First-principles data

- Si3Ge [P-4m2]: DFT (r2SCAN) computed widest gap in the density of states around EF 0.552 eV, computed energy separation between the highest filled and lowest empty states 0.552 eV